Within HSE06, ordered Ta0.5Nb0.5V2 (space group F-43m, No. 216) (remark: doubtful: the average over energy may be far from the value at the Fermi level itself, and can even change the other way) is found to have a density of states within about 0.2 eV of the Fermi level of 1.357 states/eV per atom.
Within MACE-MPA-0 (machine-learned potential), Cd3S2Te4Zn3 (space group Cm, No. 8) is found to have a volume of 29.7 Å³ per atom.
Cu2HfSc2 (space group P-3m1, No. 164) was studied in SCAN, where its formation energy equals -0.09 eV per atom.
Within LDA, Br4Cs2I2Ti (space group I4/mmm, No. 139) is found to have a formation energy of -1.74 eV per atom.